Calculated properties

CoBe3 (space group Fm-3m); r2SCAN meta-GGA; D_calc 4.35 g cm⁻³; energy relative to the most stable decomposition products 86 meV atom⁻¹; cohesive energy E_c 4.17 eV per atom; density of states at the Fermi energy 0.41 per eV per atom
Li3RhAl4 (space group #139), (112) slab; r2SCAN meta-GGA; workfunction 3.27 eV
Zr2CuGeSi3 (space group #63); r2SCAN meta-GGA; calculated band gap E_g 0.00 eV
Na2CaI4 (space group Cmmm); r2SCAN+rVV10; ΔH_f -1.63 eV per atom
MgTi2O4 (space group #160); r2SCAN+DMFT at 600 K with a fixed double counting; share of the density of states projected onto magnetic ions at the poorer gap edge in dynamical mean-field theory (0 if there is no gap or a wide band sets it) 0.00 %
Cu2MgGeTe4 (space group #121), (001) slab; r2SCAN meta-GGA; E_surf 0.32 J m-2
Sr2ScGaO5 (space group #46); r2SCAN meta-GGA; D_calc 4.82 g cm⁻³; energy relative to the most stable decomposition products -29 meV atom⁻¹; cohesive energy E_c 5.82 eV per atom
HfTa2B2 (space group P4/mbm), plane: (0 0 1), along: 1 0 0; r2SCAN meta-GGA; (001)[100] ideal shear strength 30.0 GPa; γ at τ_max 25 %
LiFe6Ge5 (space group #166), (10-14) slab; r2SCAN meta-GGA; E_surf 1.36 J m-2
calcite-type FeBO3 (space group R-3c); r2SCAN+U; calculated direct gap E_g^dir 2.63 eV
FeCo2B (space group #62), (122) slab; r2SCAN meta-GGA; E_surf 2.75 J m-2
Li6OsN4 (space group #137); r2SCAN meta-GGA; calculated direct gap E_g^dir 0.37 eV; calculated E_g^SOC 0.26 eV
Th2TiAl3 (space group #166), (01-12) slab; r2SCAN meta-GGA; E_surf 1.52 J m-2
Ca2PdSi (space group #11); revTPSS; ΔH_f -0.59 eV per atom
rock-salt AgF (space group Fm-3m); r2SCAN meta-GGA; total magnetic moment per atom 0.00 μB/atom
Ruddlesden-Popper Ba2ZrO4; HSE06 hybrid DFT; calculated direct gap E_g^dir 4.78 eV
Ga3VO7 (space group #160); r2SCAN meta-GGA; bulk elastic modulus 153 GPa
Th2PdSi3 (space group #69); the RPA on the volume (on r2SCAN's orbitals); V_RPA 20.63 Å³ per atom
Li6Zr2O7 (space group C2/c); HSE06 hybrid DFT; calculated direct gap E_g^dir 5.75 eV
Sr2CeNb2N6 (space group I4/mmm); r2SCAN meta-GGA; ΔH_f -1.46 eV per atom
chalcopyrite copper indium sulfide; HSE06 hybrid DFT; total magnetic moment per atom 0.00 μB/atom
Ca2BeN2 (space group #12); r2SCAN meta-GGA; elastic shear modulus 36 GPa; Young's modulus E 93 GPa
As (space group I213); r2SCAN+rVV10; ΔH_f 0.04 eV per atom [measured: As (yellow): formation enthalpy = 3.53 kcal/mol (298 K, relative to gray As)]
Co4Al (space group #87); r2SCAN meta-GGA; bulk elastic modulus 183 GPa
B2 ZrZn, (111) slab; r2SCAN meta-GGA; E_surf 1.94 J m-2
MnP-type tungsten phosphide (space group #62); r2SCAN meta-GGA; D_calc 12.28 g cm⁻³; energy relative to the most stable decomposition products 32 meV atom⁻¹; cohesive energy E_c 6.07 eV per atom; density of states at the Fermi energy 0.37 per eV per atom [measured: density = 12.06 g/cm³ (MnP type, direct density measurement)]
FeBeB (space group Cmcm); r2SCAN meta-GGA; bulk elastic modulus 187 GPa
Na3YBr6 (sodium yttrium bromide) (space group #14); r2SCAN+rVV10; bulk elastic modulus 21 GPa
Li5TiAs3 (space group P21/c), (011) surface; r2SCAN meta-GGA; E_surf 0.62 J m-2
KTlSiSe3 (space group #12); r2SCAN meta-GGA; ΔH_f -0.86 eV per atom
Li5PS (space group #194); derived from r2SCAN and from AFQMC on cohesion (with the RPA's size correction); E_coh/V (AFQMC) 0.2098 eV/Å³
CdAlSbSe (space group #160); r2SCAN meta-GGA; D_calc 4.87 g cm⁻³; energy relative to the most stable decomposition products -27 meV atom⁻¹; cohesive energy E_c 2.98 eV per atom